## bare W(110) against ZrO2(-111) (monoclinic, hydroxylated, 4.5 bridging OH per nm²), initial uptake of tetrakis(dimethylamido)hafnium after the inhibitor bis(dimethylamino)dimethylsilane (100 Pa; a full layer wherever it stays), precursor at 10 Pa
transition-state theory on r2SCAN+rVV10 (no better than guessing on published processes) results
remark: this method missed its lab check on sticking probabilities; first steps on ideal surfaces, not a film's selectivity; this approach missed its lab check on selectivity; uptake on W(110) may be too high; uptake on ZrO2 may be too low
log10 of the ratio of the uptake rate on W(110) to that on ZrO2 at 150 °C: 33.5
log10 of the ratio of the uptake rate on W(110) to that on ZrO2 at 250 °C: 27.3